When V_O near the a-SiO2/a-InGaZnO4 interface (5.6 Å from interface 1 in a-SiO2, coordinated by 2 Si) is calculated with HSE06 (remark: one site in one model; one charge is only metastable; not converged with the cell's size; this method missed its lab check; includes rebonding), the vertical defect level above the valence band edge of amorphous InGaZnO4, charge state +1 to +2 is 0.46 eV, the E_rel (q: +1 → +2, after the vertical transition) is 3.00 eV and the ΔQ (+2/+1) is 7.8 amu^½ Å.